When tetragonal La2CoO4 (space group I4/mmm) (no spin) is calculated with DFT-PBE (remark: doubtful: the average over energy may be far from the value at the Fermi level itself, and can even change the other way), the DOS near E_F (about ±0.4 eV) is 0.408 states/eV per atom.
When Cs4BiVCl12 (space group R-3m) is calculated with MACE-MPA-0 (machine-learned potential), the ΔH_f is -1.63 eV atom⁻¹.
When δ-WN is calculated with DFT (LDA), the lattice parameter a is 2.837 Å, the lattice constant c is 2.861 Å, the density ρ is 16.47 g/cm3 and the mean NN distance is 2.175 Å. In experiments on WN (P-6m2), a = 2.893, c = 2.826 Å (delta, hexagonal) and the density is 15940 kg/m³, or 15.94 g/cm³ (hexagonal).
When delta1-MoN is calculated with DFT-PBEsol, the DOS near E_F (about ±0.2 eV) is 0.533 states/eV per atom and the mean Fermi velocity ⟨v_F⟩ is 6.388 10⁵ m/s.